{"formula": "InGaZnO4 in the amorphous phase", "case": "Ga atom (bonded to 4 O; 2.38 Å from the defect) at interstitial H (charge -1; as a hydroxyl; nearest metals Zn at 2.2 Å, Ga at 2.4 Å, Ga at 2.6 Å, In at 2.7 Å and Ga at 3.1 Å)", "xc": "LAK on r²SCAN geometries", "remark": "such values missed their lab check; a learned potential made the glass; the structure isn't a minimum in HSE06; metals trap two of the electrons, and in HSE06 such forms are almost never as stable as charge +1; includes a lasting rearrangement of the glass; the sign means little, as η is near 1", "C_Q(⁷¹Ga) [MHz]": -10.4}